Task: estimate the HSE06 on r2SCAN geometries result for an In atom (bonded to 6 O; 3.91 Å from the defect) at interstitial H (charge -1; as H on metal; nearest metals In at 1.8 Å, Zn at 2.0 Å, Zn at 2.4 Å, Zn at 2.5 Å and In at 3.2 Å) in amorphous InGaZnO4 of low density (5.24 g/cm³) (remark: such values missed their lab check, which had only other elements; a learned potential made the glass; usually not the lowest form at this charge).
Answer: quadrupole coupling C_Q of ¹¹⁵In -219 MHz

Task: estimate the r2SCAN result for an In atom (bonded to 5 O and 1 H; to 5 O without the defect; 1.88 Å from the defect) at interstitial H (charge -1; as H on metal; nearest metals Zn at 1.7 Å, In at 1.9 Å, Zn at 2.3 Å, In at 2.7 Å and In at 3.3 Å) in amorphous In-Ga-Zn oxide (In:Ga:Zn = 3:1:1) (remark: such values missed their lab check, which had only other elements; a learned potential made the glass; usually not the lowest form at this charge; includes a lasting rearrangement of the glass).
Answer: quadrupole coupling C_Q of ¹¹⁵In 118 MHz and field-gradient asymmetry η 0.86

Q: What does HSE06 on r2SCAN geometries give for an In atom (bonded to 5 O at 2.02 to 2.19 Å) in In2O3 in the amorphous phase (sample 4, generated by quenching, no defect introduced) (remark: such values missed their lab check, which had only other elements; a learned potential made the glass; the sign means little, as η is near 1)?
A: The quadrupole coupling C_Q of ¹¹⁵In is -201 MHz.

Q: What does r2SCAN give for an In atom (bonded to 6 O at 2.05 to 2.56 Å) in a-In–Ga–Zn–O with cation ratio In:Ga:Zn = 2:1:1 (sample 2, generated by quenching, no defect introduced) (remark: such values missed their lab check, which had only other elements; a learned potential made the glass)?
A: The quadrupole coupling C_Q of ¹¹⁵In is 274 MHz and the field-gradient asymmetry η is 0.64.

Q: What does LAK on r2SCAN geometries give for an In atom (bonded to 5 O at 2.09 to 2.26 Å) in amorphous In-Ga-Zn oxide (In:Ga:Zn = 3:1:2) (defect-free, quenched sample 6) (remark: such values missed their lab check, which had only other elements; a learned potential made the glass)?
A: The quadrupole coupling C_Q of ¹¹⁵In is -229 MHz.

Q: What does r2SCAN give for an In atom (bonded to 6 O; 3.49 Å from the defect) at interstitial H (charge -1; as a hydroxyl; nearest metals In at 2.6 Å, Zn at 2.6 Å, In at 2.6 Å, Zn at 2.7 Å and In at 2.9 Å) in amorphous In-Zn oxide (In:Zn = 1:1) (remark: such values missed their lab check, which had only other elements; a learned potential made the glass; it may ionize in a larger cell; metals trap two of the electrons, and in HSE06 such forms are almost never as stable as charge +1)?
A: The quadrupole coupling C_Q of ¹¹⁵In is 202 MHz and the field-gradient asymmetry η is 0.45.

Q: What does HSE06 on r2SCAN geometries give for an In atom (bonded to 5 O at 2.08 to 2.21 Å) in non-crystalline In-Ga oxide of metal composition In:Ga = 1:2 (sample 2, generated by quenching, no defect introduced) (remark: such values missed their lab check, which had only other elements; a learned potential made the glass; the sign means little, as η is near 1)?
A: The quadrupole coupling C_Q of ¹¹⁵In is -203 MHz.

Q: What does r2SCAN give for an In atom (bonded to 5 O; to 6 O without the defect; 2.45 Å from the defect) at an O vacancy (charge +2; the missing O was bonded to 2 In, 1 Ga and 1 Zn; nearest metals In at 2.4 Å, In at 2.5 Å, Zn at 2.6 Å, Ga at 2.8 Å and Zn at 2.9 Å) in a-In–Ga–Zn–O with cation ratio In:Ga:Zn = 2:1:3 (remark: such values missed their lab check, which had only other elements; a learned potential made the glass)?
A: The quadrupole coupling C_Q of ¹¹⁵In is -186 MHz and the field-gradient asymmetry η is 0.46.

Task: estimate the LAK on r2SCAN geometries result for an In atom (bonded to 5 O; 3.62 Å from the defect) at an O vacancy holding one H (charge +1; as H on metal; the missing O was bonded to 1 In and 2 Ga; nearest metals Ga at 1.8 Å, In at 2.3 Å, Ga at 2.7 Å, In at 3.6 Å and In at 3.6 Å) in a-In–Ga–Zn–O with cation ratio In:Ga:Zn = 4:1:1 (remark: such values missed their lab check, which had only other elements; a learned potential made the glass; the sign means little, as η is near 1).
Answer: quadrupole coupling C_Q of ¹¹⁵In 328 MHz

Q: What does LAK on r2SCAN geometries give for an In atom (neighbours O at 2.03, 2.19, 2.23, 2.33 and 2.42 Å; H at 1.88 Å; nearest metal Ga at 2.96 Å; 1.88 Å from the defect) at an O vacancy holding one H (charge -1; as H on metal; the missing O was bonded to 3 In and 1 Ga; nearest metals Ga at 1.6 Å, In at 2.2 Å, In at 2.4 Å, In at 2.5 Å and Ga at 3.4 Å) in amorphous In-Ga-Zn oxide (In:Ga:Zn = 2:1:2) (remark: such values missed their lab check, which had only other elements; a learned potential made the glass; the structure isn't a minimum in HSE06; it may ionize in a larger cell; metals trap two of the electrons, and in HSE06 such forms are almost never as stable as charge +1)?
A: The quadrupole coupling C_Q of ¹¹⁵In is -175 MHz and the field-gradient asymmetry η is 0.51.

Task: estimate the r2SCAN result for an In atom (bonded to 6 O at 2.15 to 2.26 Å) in non-crystalline In-Zn oxide of metal composition In:Zn = 1:3 (sample 3, generated by quenching, no defect introduced) (remark: such values missed their lab check, which had only other elements; a learned potential made the glass).
Answer: quadrupole coupling C_Q of ¹¹⁵In 121 MHz and field-gradient asymmetry η 0.59

Q: What does LAK on r2SCAN geometries give for an In atom (bonded to 5 O; 2.81 Å from the defect) at interstitial H (charge +1; as a hydroxyl; nearest metals In at 2.6 Å, In at 2.8 Å, In at 2.9 Å, In at 3.0 Å and Ga at 3.1 Å) in a-In–Ga–Zn–O with cation ratio In:Ga:Zn = 2:2:1 (remark: such values missed their lab check, which had only other elements; a learned potential made the glass)?
A: The quadrupole coupling C_Q of ¹¹⁵In is 156 MHz.

Q: What does HSE06 on r2SCAN geometries give for an In atom (bonded to 5 O; to 6 O without the defect; 2.95 Å from the defect) at an O vacancy holding one H (charge +1; as H on metal; the missing O was bonded to 1 In, 1 Ga and 1 Zn; nearest metals Ga at 1.7 Å, Zn at 1.9 Å, In at 2.9 Å, Zn at 3.5 Å and Ga at 3.5 Å) in a-In–Ga–Zn–O with cation ratio In:Ga:Zn = 1:2:1 (remark: such values missed their lab check, which had only other elements; a learned potential made the glass; includes a lasting rearrangement of the glass)?
A: The quadrupole coupling C_Q of ¹¹⁵In is 372 MHz.

Task: estimate the HSE06 on r2SCAN geometries result for an In atom (bonded to 5 O at 2.04 to 2.22 Å) in non-crystalline In-Ga oxide of metal composition In:Ga = 2:1 (sample 1, generated by quenching, no defect introduced) (remark: such values missed their lab check, which had only other elements; a learned potential made the glass).
Answer: quadrupole coupling C_Q of ¹¹⁵In 123 MHz

Task: estimate the LAK on r2SCAN geometries result for an In atom (bonded to 5 O; to 6 O without the defect; 2.52 Å from the defect) at an O vacancy holding one H (charge -1; as H on metal; the missing O was bonded to 3 In and 1 Ga; nearest metals In at 2.1 Å, Ga at 2.2 Å, In at 2.5 Å, In at 2.7 Å and In at 3.7 Å) in non-crystalline In-Ga oxide of metal composition In:Ga = 3:1 (remark: such values missed their lab check, which had only other elements; a learned potential made the glass; it may ionize in a larger cell; metals trap two of the electrons, and in HSE06 such forms are almost never as stable as charge +1).
Answer: quadrupole coupling C_Q of ¹¹⁵In -282 MHz

Task: estimate the HSE06 on r2SCAN geometries result for an In atom (bonded to 5 O at 2.04 to 2.26 Å) in non-crystalline In-Zn oxide of metal composition In:Zn = 1:2 (sample 1, generated by quenching, no defect introduced) (remark: such values missed their lab check, which had only other elements; a learned potential made the glass).
Answer: quadrupole coupling C_Q of ¹¹⁵In -251 MHz

Q: What does r2SCAN give for an In atom (bonded to 5 O; to 6 O without the defect; 2.61 Å from the defect) at an O vacancy holding two H (charge 0; as two H on metals; the missing O was bonded to 3 In and 1 Zn; nearest metals In at 1.9 Å, In at 2.5 Å, In at 2.5 Å, Zn at 2.6 Å and In at 3.6 Å) in amorphous In-Ga-Zn oxide (In:Ga:Zn = 5:1:3) (remark: such values missed their lab check, which had only other elements; a learned potential made the glass)?
A: The quadrupole coupling C_Q of ¹¹⁵In is -273 MHz and the field-gradient asymmetry η is 0.63.

Q: What does LAK on r2SCAN geometries give for an In atom (bonded to 4 O at 2.01 to 2.06 Å) in amorphous In-Ga-Zn oxide (In:Ga:Zn = 10:1:1) (defect-free, quenched sample 4) (remark: such values missed their lab check, which had only other elements; a learned potential made the glass; the sign means little, as η is near 1)?
A: The quadrupole coupling C_Q of ¹¹⁵In is 84 MHz.

Task: estimate the LAK on r2SCAN geometries result for an In atom (bonded to 5 O at 2.03 to 2.27 Å) in a-In–Ga–Zn–O with cation ratio In:Ga:Zn = 1:1:2 (sample 2, generated by quenching, no defect introduced) (remark: such values missed their lab check, which had only other elements; a learned potential made the glass).
Answer: quadrupole coupling C_Q of ¹¹⁵In 306 MHz